DFT results

Task: estimate the DFT-r2SCAN result for C14 MgCo2 [P63/mmc].
Answer: Drude plasma frequency 5.93 eV, Fermi-surface rms average of vF 4.75 ×10⁵ m/s, ρλ 8.41 ×10⁻¹⁶ Ω m², plasma frequency along the direction where it is lowest 5.74 eV, maximum Drude plasma frequency 6.02 eV and ρλ product along the best axis 8.15 ×10⁻¹⁶ Ω m²

Task: estimate the DFT-r2SCAN result for Zr₅Nb [Cmmm].
Answer: Drude plasma frequency 4.60 eV, Fermi-surface rms average of vF 3.45 ×10⁵ m/s, ρλ 8.54 ×10⁻¹⁶ Ω m², plasma frequency along the direction where it is lowest 4.02 eV, maximum Drude plasma frequency 5.31 eV and ρλ product along the best axis 6.48 ×10⁻¹⁶ Ω m²

Q: What does DFT-r2SCAN give for Mg3Ni7As4 [C2/m]?
A: The Drude plasma frequency is 2.95 eV, the Fermi-surface rms average of vF is 2.89 ×10⁵ m/s, the ρλ is 18.2 ×10⁻¹⁶ Ω m², the plasma frequency along the direction where it is lowest is 2.32 eV, the maximum Drude plasma frequency is 3.44 eV and the ρλ product along the best axis is 13.0 ×10⁻¹⁶ Ω m².

Task: estimate the DFT-r2SCAN result for BaSrCa2Pd [P4/mmm].
Answer: Drude plasma frequency 2.84 eV, Fermi-surface rms average of vF 4.34 ×10⁵ m/s, ρλ 27.9 ×10⁻¹⁶ Ω m², plasma frequency along the direction where it is lowest 2.73 eV, maximum Drude plasma frequency 2.89 eV and ρλ product along the best axis 27.7 ×10⁻¹⁶ Ω m²

Q: What does DFT-r2SCAN give for Ca₅Rh₂ [C2/c]?
A: The Drude plasma frequency is 2.49 eV, the Fermi-surface rms average of vF is 3.66 ×10⁵ m/s, the ρλ is 30.7 ×10⁻¹⁶ Ω m², the plasma frequency along the direction where it is lowest is 2.14 eV, the maximum Drude plasma frequency is 2.91 eV and the ρλ product along the best axis is 23.3 ×10⁻¹⁶ Ω m².

Task: estimate the DFT-r2SCAN result for SrZnGe₂ [Cmcm].
Answer: Drude plasma frequency 4.53 eV, Fermi-surface rms average of vF 7.96 ×10⁵ m/s, ρλ 21.4 ×10⁻¹⁶ Ω m², plasma frequency along the direction where it is lowest 2.29 eV, maximum Drude plasma frequency 5.40 eV and ρλ product along the best axis 14.9 ×10⁻¹⁶ Ω m²

Q: What does DFT-r2SCAN give for CaIn3Sn [Cmcm]?
A: The Drude plasma frequency is 4.58 eV, the Fermi-surface rms average of vF is 7.64 ×10⁵ m/s, the ρλ is 19.6 ×10⁻¹⁶ Ω m², the plasma frequency along the direction where it is lowest is 3.17 eV, the maximum Drude plasma frequency is 5.30 eV and the ρλ product along the best axis is 15.8 ×10⁻¹⁶ Ω m².

Q: What does DFT-r2SCAN give for AuSb2P [Pmm2]?
A: The Drude plasma frequency is 6.81 eV, the Fermi-surface rms average of vF is 12.1 ×10⁵ m/s, the ρλ is 13.1 ×10⁻¹⁶ Ω m², the plasma frequency along the direction where it is lowest is 6.24 eV, the maximum Drude plasma frequency is 7.30 eV and the ρλ product along the best axis is 11.7 ×10⁻¹⁶ Ω m².